DFT results

At the PBEsol + Boltzmann transport with a constant mean free path level, Ti₃O (#149) (r2SCAN lattice parameters and atomic positions) (remark: not checked against measurements) shows a Δρ_⊥/ρ_0 (orbital, averaged over three axes, Bλ = 100 T·nm) of 2.0 %, a Δρ_⊥/ρ_0 (orbital, averaged over three axes, Bλ = 1000 T·nm) of 44 %, a longitudinal orbital MR (three-axis average, field × mean free path = 100 T nm) of 0.90 % and a longitudinal orbital MR (three-axis average, field × mean free path = 1000 T nm) of 14 %.